LDA predicts that perovskite SrTiO3 with 1 Sc for Ti and 1 F for O in 4 formula units (lowest arrangement found, stress-free, space group Pm, pseudocubic axes a ≤ b ≤ c, single domain at 0 K and fixed strain) (remark: the same calculation in r2SCAN+rVV10 missed its lab check; functionals disagree on how polar it is; the cell is polar, so this may be a frozen ferroelectric's response; omits the quantum motion that keeps real SrTiO3 non-polar) has an effective k value along a over ±1 MV/cm of 92.6, an electric-field-induced polarisation at 1 MV/cm along the stiffer of the ±a directions of 7.63 μC cm⁻², an a-axis stored energy density U at 1 MV/cm for the stiffer polarity of 3.54 J/cm³, a ΔP_a at E = 1 MV/cm (softer polarity) of 8.59 μC cm⁻² and a stored energy density at 1 MV/cm along a (softer field polarity) of 4.03 J/cm³. r2SCAN+rVV10 with PBEsol's Born charges and ε∞ gives a (001) superlattice of rutile TiO2 and HfO2 (3 and 3 cation planes in turn, stress-free, space group Pm, the ideal rutile cell's axes a ≤ b, single domain at 0 K and fixed strain) (remark: this method missed its lab check; functionals give different space groups; the cell is polar, so this may be a frozen ferroelectric's response; undoped rutile TiO2 comes out much too soft) an out-of-plane dielectric constant between fields of ±1 MV/cm of 62.4, a dielectric polarisation induced along the layer normal by a 1 MV cm⁻¹ field of 5.44 μC cm⁻² and a stored energy density U at 1 MV/cm along the stacking direction of 2.69 J/cm³. LDA gives perovskite-phase CaTiO3 with La occupying 2 of the Ca sites and Sc occupying 2 of the Ti sites in 8 formula units (constant-strain, single-domain values at 0 K for one stress-free quasirandom P1 structure, pseudocubic axes ordered a ≤ b ≤ c) (remark: the same calculation in r2SCAN+rVV10 missed its lab check; the perovskite cell's tilts and polarity may come from its cation order; functionals disagree on how polar it is; the cell is polar, so this may be a frozen ferroelectric's response; r2SCAN+rVV10 overestimates undoped CaTiO3's permittivity) an effective k value along a over ±1 MV/cm of 151, an electric-field-induced polarisation at 1 MV/cm along the stiffer of the ±a directions of 12.45 μC cm⁻², an a-axis stored energy density U at 1 MV/cm for the stiffer polarity of 4.31 J/cm³, a ΔP_a at E = 1 MV/cm (softer polarity) of 14.04 μC cm⁻² and a stored energy density at 1 MV/cm along a (softer field polarity) of 4.39 J/cm³. PBEsol predicts that perovskite CaSnO3 (stress-free, space group Pnma, pseudocubic axes a ≤ b ≤ c, single domain at 0 K and fixed strain) (remark: not checked against measurements) has an effective k value along a over ±1 MV/cm of 25.5, an electric-field-induced polarisation in the a direction at 1 MV/cm of 2.17 μC cm⁻² and an energy storage density at 1 MV/cm along the a axis of 1.09 J/cm³. LDA predicts that perovskite (CaTiO3)_8 containing 2 substitutional Sn at Ti positions (constant-strain, single-domain values at 0 K for one stress-free quasirandom P21 structure, pseudocubic axes ordered a ≤ b ≤ c) (remark: the same calculation in r2SCAN+rVV10 missed its lab check; the cell is polar, so this may be a frozen ferroelectric's response; r2SCAN+rVV10 overestimates undoped CaTiO3's permittivity) has a large-signal permittivity along b over ±1 MV/cm of 100, a b-axis polarisation at 1 MV/cm relative to zero field of 8.77 μC cm⁻² and a stored energy density ∫E dP from 0 to 1 MV/cm along b of 3.33 J/cm³. r2SCAN+rVV10 with PBEsol's Born charges and ε∞ gives anatase TiO2 with 3 Ga for Ti and 1 interstitial Ga in 16 formula units (lowest arrangement found, stress-free, space group P1, the ideal anatase cell's axes a ≤ b, single domain at 0 K and fixed strain) (remark: this method missed its lab check; the cell is polar, so this may be a frozen ferroelectric's response) a large-signal permittivity along b over ±1 MV/cm of 72.3, an induced polarisation along the b axis at 1 MV/cm, in the stiffer sense of 6.18 μC cm⁻², an energy-storage density W at E = 1 MV/cm (E ∥ b, stiffer polarity) of 3.14 J/cm³, a ΔP_b from 0 to 1 MV/cm (E ∥ b, softer sense) of 6.44 μC cm⁻² and a stored energy density ∫E dP from 0 to 1 MV/cm along b, on the softer side of the P–E curve of 3.69 J/cm³. LDA gives perovskite-type CaTiO3 ((110) film clamped to the lattice of SrRuO3, space group Pna21, pseudocubic axes a ≤ b, single domain at 0 K and fixed strain) (remark: the same calculation in r2SCAN+rVV10 missed its lab check; the cell is polar, so this may be a frozen ferroelectric's response; r2SCAN+rVV10 overestimates undoped CaTiO3's permittivity) a large-signal out-of-plane permittivity over ±1 MV/cm of 129, a change in out-of-plane polarization from 0 to 1 MV/cm of 11.37 μC cm⁻² and an energy-storage density W at 1 MV/cm normal to the film of 5.43 J/cm³. PBEsol gives rutile TiO2 with 2 Al for Ti and 1 O vacancy in 16 formula units (one quasi-random cell, stress-free, space group Cm, the ideal rutile cell's axes a ≤ b, single domain at 0 K and fixed strain) (remark: the same calculation in r2SCAN+rVV10 missed its lab check; the cell is polar, so this may be a frozen ferroelectric's response; undoped rutile TiO2 comes out much too soft) a secant permittivity along c between ±1 MV/cm of 196, a ΔP_c at 1 MV/cm (E ∥ c, stiffer sense) of 15.03 μC cm⁻², an energy-storage density W at E = 1 MV/cm (E ∥ c, stiffer polarity) of 6.50 J/cm³, a P(1 MV/cm) − P(0) along c in the softer sense of 19.44 μC cm⁻² and a W_st at 1 MV/cm (field along the softer of ±c) of 8.23 J/cm³. PBEsol gives rutile TiO2 with 2 Al for Ti and 1 O vacancy in 8 formula units (lowest arrangement found, (101) film clamped to the lattice of SnO2, space group P1, the ideal rutile cell's axes, single domain at 0 K and fixed strain) (remark: the same calculation in r2SCAN+rVV10 missed its lab check; the cell is polar, so this may be a frozen ferroelectric's response; undoped rutile TiO2 comes out much too soft) a large-signal out-of-plane permittivity over ±1 MV/cm of 73.7, a change in out-of-plane polarization from 0 to 1 MV/cm, for the stiffer sign of the field of 5.45 μC cm⁻² and a dielectric energy storage density under 1 MV/cm perpendicular to the film for the stiffer field sign of 2.59 J/cm³. LDA predicts that perovskite CaTiO3 with 2 substitutional Y_Ca and 1 V_Ca in 8 formula units (most favorable arrangement found, cell and ions relaxed, space group Pm, pseudo-cubic axes with a ≤ b ≤ c, monodomain fixed-strain response at 0 K) (remark: the same calculation in r2SCAN+rVV10 missed its lab check; the perovskite cell's tilts and polarity may come from its cation order; the cell is polar, so this may be a frozen ferroelectric's response; r2SCAN+rVV10 overestimates undoped CaTiO3's permittivity) has an effective k value along a over ±1 MV/cm of 92.4, an electric-field-induced polarisation in the a direction at 1 MV/cm of 8.09 μC cm⁻² and an energy storage density at 1 MV/cm along the a axis of 3.81 J/cm³. PBEsol gives perovskite (SrTiO3)_4 containing 1 substitutional Ce at Ti positions (stress-free, space group P1, pseudocubic axes a ≤ b ≤ c, single domain at 0 K and fixed strain) (remark: the same calculation in r2SCAN+rVV10 missed its lab check; the cell is polar, so this may be a frozen ferroelectric's response; omits the quantum motion that keeps real SrTiO3 non-polar) a large-signal permittivity along b over ±1 MV/cm of 55.4, an induced polarisation along the b axis at 1 MV/cm, in the stiffer sense of 3.94 μC cm⁻², an energy-storage density W at E = 1 MV/cm (E ∥ b, stiffer polarity) of 1.91 J/cm³, a ΔP_b from 0 to 1 MV/cm (E ∥ b, softer sense) of 5.70 μC cm⁻² and a stored energy density ∫E dP from 0 to 1 MV/cm along b, on the softer side of the P–E curve of 3.17 J/cm³. PBEsol predicts that a (001) superlattice of rutile TiO2 and SiO2 (7 and 1 cation planes in turn, stress-free, space group C2/m, the ideal rutile cell's axes a ≤ b, single domain at 0 K and fixed strain) (remark: the same calculation in r2SCAN+rVV10 missed its lab check; undoped rutile TiO2 comes out much too soft) has an out-of-plane dielectric constant between fields of ±1 MV/cm of 146, a dielectric polarisation induced along the layer normal by a 1 MV cm⁻¹ field of 12.83 μC cm⁻² and a stored energy density U at 1 MV/cm along the stacking direction of 6.06 J/cm³. r2SCAN+rVV10 with PBEsol's Born charges and ε∞ gives perovskite SrTiO3 with 1 Ca for Ti and 1 O vacancy in 8 formula units (lowest arrangement found, stress-free, space group P1, pseudocubic axes a ≤ b ≤ c, single domain at 0 K and fixed strain) (remark: this method missed its lab check; seems to include a switch that may be irreversible; the cell is polar, so this may be a frozen ferroelectric's response; omits the quantum motion that keeps real SrTiO3 non-polar) a large-signal permittivity along b over ±1 MV/cm of 204, an induced polarisation along the b axis at 1 MV/cm, in the stiffer sense of 7.19 μC cm⁻², an energy-storage density W at E = 1 MV/cm (E ∥ b, stiffer polarity) of 3.08 J/cm³, a ΔP_b from 0 to 1 MV/cm (E ∥ b, softer sense) of 28.72 μC cm⁻² and a stored energy density ∫E dP from 0 to 1 MV/cm along b, on the softer side of the P–E curve of 5.20 J/cm³. r2SCAN+rVV10 with PBEsol's Born charges and ε∞ gives an anatase TiO2 supercell of 8 formula units with 1 Mg and 2 Sb substituting for Ti (lowest in energy of the arrangements tried, relaxed to σ_ij = 0, P2 space group, ideal anatase frame with a ≤ b, one domain, fixed-strain response at 0 K) (remark: this method missed its lab check) a large-signal permittivity along b over ±1 MV/cm of 29.4, an induced polarisation along the b axis at 1 MV/cm, in the stiffer sense of 2.50 μC cm⁻², an energy-storage density W at E = 1 MV/cm (E ∥ b, stiffer polarity) of 1.24 J/cm³, a ΔP_b from 0 to 1 MV/cm (E ∥ b, softer sense) of 2.53 μC cm⁻² and a stored energy density ∫E dP from 0 to 1 MV/cm along b, on the softer side of the P–E curve of 1.25 J/cm³. r2SCAN+rVV10 with PBEsol's Born charges and ε∞ predicts that an anatase TiO2 supercell of 8 formula units with 1 Ti replaced by Ga and 1 Li added interstitially (lowest in energy of the arrangements tried, relaxed to σ_ij = 0, P222 space group, ideal anatase frame with a ≤ b, one domain, fixed-strain response at 0 K) (remark: this method missed its lab check) has a large-signal permittivity along b over ±1 MV/cm of 68.7, a b-axis polarisation at 1 MV/cm relative to zero field of 5.99 μC cm⁻² and a stored energy density ∫E dP from 0 to 1 MV/cm along b of 2.89 J/cm³. LDA gives TiO2:Sn (rutile, 7 Sn_Ti in 8 f.u.) (one quasi-random cell, stress-free, space group Immm, the ideal rutile cell's axes a ≤ b, single domain at 0 K and fixed strain) (remark: the same calculation in r2SCAN+rVV10 missed its lab check; undoped rutile TiO2 comes out much too soft) a large-signal permittivity along b over ±1 MV/cm of 17.5, a b-axis polarisation at 1 MV/cm relative to zero field of 1.46 μC cm⁻² and a stored energy density ∫E dP from 0 to 1 MV/cm along b of 0.73 J/cm³. r2SCAN+rVV10 with PBEsol's Born charges and ε∞ gives TiO2 in the rutile structure with In on 2 of the Ti sites and 1 O site left vacant in 8 formula units (Imm2 symmetry, lowest in energy of the configurations tested, zero-stress cell, axes as in ideal rutile (a ≤ b), single domain at constant strain and 0 K) (remark: this method missed its lab check; undoped rutile TiO2 comes out much too soft) a large-signal permittivity along b over ±1 MV/cm of 34.5, an induced polarisation along the b axis at 1 MV/cm, in the stiffer sense of 2.94 μC cm⁻², an energy-storage density W at E = 1 MV/cm (E ∥ b, stiffer polarity) of 1.47 J/cm³, a ΔP_b from 0 to 1 MV/cm (E ∥ b, softer sense) of 2.99 μC cm⁻² and a stored energy density ∫E dP from 0 to 1 MV/cm along b, on the softer side of the P–E curve of 1.49 J/cm³. r2SCAN+rVV10 with PBEsol's Born charges and ε∞ gives perovskite SrZrO3 ((111) film at -2% biaxial strain, space group P21/c, pseudocubic axes a ≤ b ≤ c, single domain at 0 K and fixed strain) (remark: not checked against measurements) a large-signal out-of-plane permittivity over ±1 MV/cm of 33.5, a change in out-of-plane polarization from 0 to 1 MV/cm of 2.87 μC cm⁻² and an energy-storage density W at 1 MV/cm normal to the film of 1.44 J/cm³. LDA predicts that a Ruddlesden-Popper Sr2TiO4 supercell (4 f.u.) in which Hf replaces 2 of the Ti atoms (lowest arrangement found, stress-free, space group P21/c, the ideal Ruddlesden-Popper cell's axes a ≤ b, single domain at 0 K and fixed strain) (remark: the same calculation in r2SCAN+rVV10 missed its lab check) has a large-signal permittivity along b over ±1 MV/cm of 34.3, a b-axis polarisation at 1 MV/cm relative to zero field of 2.95 μC cm⁻² and a stored energy density ∫E dP from 0 to 1 MV/cm along b of 1.48 J/cm³. LDA gives a (001) superlattice of rutile TiO2 and SnO2 (2 and 2 cation planes in turn, stress-free, space group P-421m, the ideal rutile cell's axes a ≤ b, single domain at 0 K and fixed strain) (remark: the same calculation in r2SCAN+rVV10 missed its lab check; undoped rutile TiO2 comes out much too soft) an out-of-plane dielectric constant between fields of ±1 MV/cm of 24.8, a dielectric polarisation induced along the layer normal by a 1 MV cm⁻¹ field of 2.10 μC cm⁻² and a stored energy density U at 1 MV/cm along the stacking direction of 1.05 J/cm³. r2SCAN+rVV10 with PBEsol's Born charges and ε∞ gives perovskite BaZrO3 (stress-free, space group I4/mcm, pseudocubic axes a ≤ b ≤ c, single domain at 0 K and fixed strain) (remark: not checked against measurements; its symmetry isn't settled) an effective k value along a over ±1 MV/cm of 48.4, an electric-field-induced polarisation in the a direction at 1 MV/cm of 4.20 μC cm⁻² and an energy storage density at 1 MV/cm along the a axis of 2.09 J/cm³. LDA predicts that TiO2 with a rutile-type crystal structure ((101) film at +3% biaxial strain, space group P1, the ideal rutile cell's axes, single domain at 0 K and fixed strain) (remark: the same calculation in r2SCAN+rVV10 missed its lab check; seems to include a switch that may be irreversible; undoped rutile TiO2 comes out much too soft) has a large-signal out-of-plane permittivity over ±1 MV/cm of 346, a change in out-of-plane polarization from 0 to 1 MV/cm, for the stiffer sign of the field of 30.39 μC cm⁻² and a dielectric energy storage density under 1 MV/cm perpendicular to the film for the stiffer field sign of 10.48 J/cm³. PBEsol predicts that a (110)-stacked superlattice of SrO and BaO, both in the sodium chloride structure (2 and 1 cation planes in turn, stress-free, space group Immm, pseudocubic axes a ≤ b, single domain at 0 K and fixed strain) (remark: not checked against measurements) has an out-of-plane dielectric constant between fields of ±1 MV/cm of 29.5, a dielectric polarisation induced along the layer normal by a 1 MV cm⁻¹ field of 2.52 μC cm⁻² and a stored energy density U at 1 MV/cm along the stacking direction of 1.26 J/cm³. PBEsol predicts that TiO2:Ge (rutile, 4 Ge_Ti in 8 f.u.) (one stress-free SQS cell, Cm symmetry, axes of ideal rutile with a ≤ b, monodomain, T = 0 K, fixed strain) (remark: the same calculation in r2SCAN+rVV10 missed its lab check; the cell is polar, so this may be a frozen ferroelectric's response; undoped rutile TiO2 comes out much too soft) has a large-signal permittivity along b over ±1 MV/cm of 46.8, an induced polarisation along the b axis at 1 MV/cm, in the stiffer sense of 3.75 μC cm⁻², an energy-storage density W at E = 1 MV/cm (E ∥ b, stiffer polarity) of 1.85 J/cm³, a ΔP_b from 0 to 1 MV/cm (E ∥ b, softer sense) of 4.37 μC cm⁻² and a stored energy density ∫E dP from 0 to 1 MV/cm along b, on the softer side of the P–E curve of 2.29 J/cm³.